DFT results

| Crystal | Functional | Remark | Nearest-neighbor Cu distance at the saddle point of the minimum-barrier hop [Å] | Vertical distance above the clean surface's outermost atom at the saddle of the minimum-barrier hop [Å] | Bader charge in the transition state (TS) of the easiest hop [e] | abs(μ$_{spin}$) on the adatom (Hirshfeld, easiest-hop saddle) [μB] |
|---|---|---|---|---|---|---|
| a single Cu adatom on Cu(111) with In in a quarter of its top layer | r²SCAN+rVV10 | the added element's arrangement is assumed | 2.22 | 1.24 | 0.00 | 0.00 |